V_O near the GeO2/Ge(001) interface, site in the amorphous GeO2 film, 4.9 Å off interface 2, CN = 2 (Ge) | hybrid DFT (HSE06) (remark: one site in one model; one charge is only metastable; this method missed its lab check) | (0/-2) charge transition level above the a-GeO2 VBM 4.02 eV | thermodynamic transition level (0/-2), energy below the conduction band minimum of amorphous GeO2 1.16 eV